| compound | symmetry | case | theory | remark | result |
|---|---|---|---|---|---|
| gas-phase dissociation thd → (CH3)3CCCHC(O)C(CH3)3 + O | - | parent molecule: the neutral radical of the 2,2,6,6-tetramethyl-3,5-heptanedionato ligand | B2GP-PLYP-D3(BJ)//ωB97X-D3(BJ) | not checked against measurements | bond dissociation energy (BDE) at 0 K 5.21 eV |
| cubic diamond (carbon) | - | (Cᵢ + Hᵢ) complex, lowest-energy configuration for each charge state | HSE | - | charge-state transition level (0/-) referenced to the VBM 4.24 eV; rate of change with pressure of ET − EV for the (0/-1) level 2 meV/GPa; pressure coefficient of the (0/-1) transition level relative to the conduction band, as depth below the CBM 4 meV/GPa |
| pair of bare Ru(0001) and, as its reference, amorphous SiO₂ with 4.1 OH/nm² | - | initial uptake of RuO4 after the inhibitor butylphosphonic acid (100 Pa; a layer with a one-molecule gap in each cell wherever it stays), partial pressure of the precursor: 10 Pa | transition-state theory on optB88-vdW//r2SCAN+rVV10 (no better than guessing on published processes) | r2SCAN+rVV10 missed its lab check on sticking probabilities; first steps on ideal surfaces, not a film's selectivity; one patch of a glass that a learned potential made; the slab has a lower form; this approach missed its lab check on selectivity; uptake on Ru(0001) is rough | log10 of the uptake rate ratio of Ru(0001) to SiO₂ at 150 °C 7.7; log10 of the uptake rate ratio of Ru(0001) to SiO₂ at 250 °C 6.9 |
| gas-phase ion-pair formation e⁻ + GeMe3(OPh) → GeMe2(OPh)⁺ + CH3⁻ + e⁻ | - | - | r2SCAN-D4//ωB97X-D3(BJ) | not checked against measurements | 0 K thermochemical threshold energy 9.72 eV |
| gaseous TiF3(NCMe) | - | name: (acetonitrile)trifluorotitanium | ωB97M-V//ωB97X-D3(BJ) | not checked against measurements | adiabatic IE 6.97 eV |
| 3C-carborundum | F4̄3m | Mn_Si center, lowest-energy configuration for each charge state | HSE | not checked against measurements | trace of the relaxation volume tensor for q = +1, EF at the VBM 1.2 Å³; defect relaxation volume in charge state +1 at EF = E_CBM 0.8 Å³; ∂E^f/∂ε_biax, (001) plane, tensile ε > 0, q = +1, EF = VBM -23 meV/%; linear coefficient of E_f(ε) for uniaxial stress in the [110] direction, ε > 0 in tension, charge state +1, εF at the VBM -12 meV/% |
| Co (cobalt metal) | Fm3̄m | free-standing 1 nm thick (111) film, 5 atomic layers thick, [12̄1] transport direction, T = 300 K | r2SCAN on rescaled PBEsol geometries | not checked against measurements; a lower magnetic state may have been missed | ballistic conductance per unit width at E − EF = -0.2 eV 14.7 G₀/nm; ballistic conductance per unit width at E − EF = -0.1 eV 14.5 G₀/nm; ballistic conductance per unit width at E − EF = +0.1 eV 15.0 G₀/nm; ballistic conductance per unit width at E − EF = +0.2 eV 14.7 G₀/nm |
| SiO₂/Cu(110) interface with fcc Cu and a thin melt-quenched SiO₂ layer | - | areal atomic density of layer 39 nm⁻², 2 samples averaged, 108 Å² periodic surface cell | PBEsol + Boltzmann transport | the same calculation in r2SCAN missed its lab check; a learned potential made the layer | drift-momentum loss fraction 1 − p on electron scattering (specular = 0) 0.354; one surface's contribution to (ρ − ρ0)d in a thick film, averaged over all current directions 4.64 μΩ cm nm; thickness-normalised excess resistivity Δρ·d for one surface of a thick film, current in the [11̄0] direction 4.43 μΩ cm nm; thickness-normalised excess resistivity Δρ·d for one surface of a thick film, current in the [001] direction 4.86 μΩ cm nm |
| low-cristobalite SiO₂(101) with 4.9 single silanol groups per square nanometre | - | reaction O-ZrCl3* + H2O + H2O → O-ZrCl2(OH)* + HCl + H2O (co-reactant's ligand exchange; following O-H* + ZrCl4 → O-ZrCl3* + HCl; the grafted Zr is bonded to one O and one OH of the surface), 1.63 nm² slab cell | RPBE//r2SCAN+rVV10 | not checked against measurements | pre-reaction co-adsorption energy of both molecules, negative for binding -0.85 eV; ΔE_rxn from the separated reactants to the separated products 0.25 eV; ΔE_rxn from the separated reactants to the adsorbed products, prior to desorption -0.17 eV; combined desorption energy of both gas-phase products 0.41 eV |
| CH₂CCHCCH* dissociation to CHCCHCCH* + H* at the (321) surface of molybdenum | - | - | optB88-vdW//rev-vdW-DF2 | not checked against measurements | ΔrE for separately adsorbed species -0.40 eV |
| hexafluoroacetylacetone (enol) adsorbed on bare monoclinic WO3(001) | - | adsorbed as the whole molecule, 0.92 per square nanometre | r2SCAN+rVV10 | - | shortest O-W bond length between adsorbate and surface 2.34 angstrom; minimum H···O distance of the O–H···O hydrogen bonds donated by the adsorbate 1.65 angstrom; largest-magnitude change in O-H bond length on adsorption (signed) -0.016 angstrom; maximum adsorption-induced C–C bond length change -0.010 angstrom |
| CuAl2 | I4/mcm | F migration by the interstitial mechanism, in the fastest direction, along [001], under 1 bar each of HF and H2, as if the solution stayed dilute and no compound formed | RPBE + harmonic transition-state theory on rescaled r2SCAN geometries and vibrations | not checked against measurements | log₁₀[Φ/(atoms m⁻¹ s⁻¹)] at 100 °C 14.0; log₁₀[Φ/(atoms m⁻¹ s⁻¹)] at 400 °C 15.7; log₁₀[Φ/(atoms m⁻¹ s⁻¹)] at 800 °C 16.6 |
| SH⁺ formation by elimination of neutral Sc(SH)₂ from gas-phase Sc(SH)₃⁺ | - | - | ωB97M-V//ωB97X-D3(BJ) | not checked against measurements | dissociation energy D_0 5.20 eV |
| clean tetragonal SrTiO₃(001) with TiO₂ as the outermost layer | - | etch step *TiF + HF(g) → *TiF-F + H (on 1 O) (HF splitting its H-F bond; once the site has reacted with 1 HF), lateral cell area of 1.21 nm² | r2SCAN+rVV10 | a surface atom is also pulled from its site | ZPVE correction to ΔE_rxn (product relative to separated reactants) 0.09 eV |
| 4H-SiC:P (P63mc, 1.56% of Si sites, [P] = 7.6×10²⁰ cm⁻³) | - | ordered array of neutral impurities on quasi-cubic (k) sites, 4 nearest-neighbor C, pure host's r2SCAN lattice, local symmetry 3m, spin-orbit coupling neglected | LAK on r2SCAN geometries | not checked against measurements; another form is close in energy, and other methods may prefer it | EV(doped) − EV(undoped) with the host cores aligned -0.022 eV; retained spectral weight at the valence band maximum (VBM) 98 %; VBM weight on P 0.3 %; CBM shift upon doping, with host-core alignment -0.059 eV; Bloch character retained by the conduction band edge 95 %; P character of the CBM 3.2 % |
| zinc-blende SiGe | F4̄3m | (C_Si + v_Si) complex, an ordered alloy, charge -1, spin 1/2, about Cs symmetry, nucleus: Ge with 1 C at 2.09 Å and 2 Si at 2.50 to 2.51 Å, 3.53 Å from the atom with the most spin | PBEsol on HSE06 geometries | the ground state is unsure; may be spin-contaminated; rough, as it's sensitive to the k-mesh; the isotropic part lacks core polarization | a_iso(⁷³Ge) 10.9 MHz; ⁷³Ge axial hyperfine parameter b (defined by A∥ = a + 2b) 1.01 MHz |
| Al3Sc | Pm-3m | Cu on Al's site | LAK + defect scattering theory | not checked against measurements | residual resistivity per atomic percent in the dilute limit 4.23 μΩ cm per at.% |
| gas-phase dissociation GeMe2Cl⁺ → GeMe2⁺ + Cl | - | - | ωB97M-V//ωB97X-D3(BJ) | not checked against measurements | dissociation energy D_0 4.05 eV |
| AlMe2Cl adsorbed on TiN(111), with a full layer of NH in the places of the next N | - | adsorbed as the whole molecule, 1.08 per square nanometre | vdW-DF2 | not checked against measurements; an idealized termination; a bond of the surface opens | E_ads (vs. ½ [AlMe2Cl]2) -0.41 eV |
| clean Ru(0001) surface | - | C atom (bonded to 3 H and N; one of 2 alike) of intact adsorbed SiMe3(NMe2), coverage 0.99 × 10¹⁴ cm⁻² | r2SCAN+rVV10 | - | shortest C-H bond distance 1.09 angstrom; maximum C–H bond length 1.11 angstrom; C–N bond length 1.48 angstrom; perpendicular height above the outermost heavy atom of the adsorbate-free substrate 2.8 angstrom |
| gas-phase reaction WMe6 + NH3 → WMe5(NH2) + CH4 | - | - | transition-state theory on PBE0-D3(BJ) | not checked against measurements; the barrier from the reactants' complex may be much higher | log10 k_eff (s⁻¹) per molecule at 100 Pa co-reactant pressure and 200 °C -5.3; log10 k_eff (s⁻¹) per molecule at 100 Pa co-reactant pressure and 300 °C -4.0; log10 k_eff (s⁻¹) per molecule at 100 Pa co-reactant pressure and 400 °C -3.1 |
| fluorinated m-ZrO₂(1̄11) with 18.0 F/nm² | - | ligand transfer F* + HBr → Br* + HF, which hands Br to a top Zr atom (originally bonded to 5 F and 3 O), lateral cell area of 1.33 nm² | HSE06-D3(BJ)//r2SCAN+rVV10 | not checked against measurements; the starting site has a lower form; the surface is metastable, as it has a lower form | adsorption energy before reaction (negative if bound) -0.40 eV |
| an O vacancy in amorphous In-Ga-Zn oxide (In:Ga:Zn = 2:1:3) | - | 162-atom sample no. 1 | DD-PBE0 + transition-state theory with r2SCAN prefactors | a learned potential made the glass; not checked against measurements; corrected for the glass's own relaxation | activation energy Ea for diffusion of the defect with charge +2 between 100 and 400 °C 1.77 eV; Arrhenius pre-exponential of the diffusivity as log10(D0 in cm²/s), q = +2, T = 100–400 °C -1.7 |
| bixbyite In2O3 | Ia-3 | N on O's site next to interstitial H, in its lowest form at each charge | DD-r2SCAN | the pair may not be bound; not checked against measurements | trace of the relaxation volume tensor for q = +3, EF at the VBM 12.8 Å³; defect relaxation volume in charge state +3 at EF = E_CBM 29.9 Å³ |